Computed values

When Br<sub>6</sub>CsIn<sub>2</sub>Pu [P1] is calculated with r2SCAN+rVV10, the net magnetization is 0.16 T.

When Pa2Se4Cl [Ima2] is calculated with r2SCAN+rVV10, the net magnetization is 0.059 T and the spin polarization at the Fermi level is 100 %.

When Cl<sub>6</sub>FeInRb [C2] is calculated with r2SCAN+U+rVV10, the net magnetization is 0.18 T.

When Ag<sub>2</sub>AlSc<sub>6</sub> [Immm] is calculated with r2SCAN meta-GGA, the net magnetization is 0.037 T and the spin polarization at the Fermi level is -3 %.